{"compound": "rutile TiO2", "space_group": "P42/mnm", "system": "Hg on Ti's site, charge -1, spin 1/2, about Ci symmetry, nucleus: Hg with 6 O at 2.11 to 2.31 Å, part of the defect and with the most spin", "method": "HSE06", "remark": "this charge is never the stable one; the isotropic part lacks core polarization", "Fermi contact hyperfine coupling of ¹⁹⁹Hg [MHz]": -1482, "anisotropic ¹⁹⁹Hg hyperfine constant b (A∥ = a + 2b) [MHz]": -135}